DFT results

With HISS, we obtain for a three-Si-backbonded C dangling bond plus CH3 near the interface between SiO2 and the polar faces of 4H-SiC (depth 0.9 Å in the 4H-SiC, SiO2 on C-face (000-1), interface 2) (remark: one site in one model; the site was built around H, so may be tight; a lower structure may be missing; its depth differs with its charge; not checked against measurements) a CH3 binding energy (positive = bound) vs. the free radical, charge state 0 before and after of 2.38 eV, a binding energy (positive if bound) relative to a free CH3 radical (Fermi level at the VBM of 4H-SiC) of 2.38 eV, a binding energy (positive if bound) relative to a free CH3 radical (Fermi level at mid-gap of 4H-SiC) of 2.38 eV and a binding energy (positive if bound) relative to a free CH3 radical (Fermi level at the CBM of 4H-SiC) of 0.97 eV.